We ran r²SCAN on Sr2PtIrO6(100) surface (No. 12) (outermost layer Sr, subsurface O) (remark: The ionisation energy lies outside the usual range, so it may be wrong) and found that its local moment on the oxygen atoms nearest the surface is 0.28 Bohr magnetons and its local moment on the iridium atoms nearest the surface is 0.92 Bohr magnetons.
When Ba4Fe3Se10(001) surface (No. 14) (outermost layer Se, subsurface Ba, from the bulk band edges) is calculated with r²SCAN+rVV10, the ionization potential is 3.59 eV.
When the (101) surface of Rb2PdH4 (P42/mnm) (ending in Rb over 2 H, from the bulk band edges) is calculated with r²SCAN, the EA is 0.99 eV.
When Cl on O's site in Nb2MoO8 (P1) (site 1a at 1.0 0.55 0.0) is calculated with r²SCAN with HSE06 band edges (remark: further charges may be stable), the unpaired electron number in the q = +1 state is 0.00 and the unpaired electron number in the q = 0 state is 1.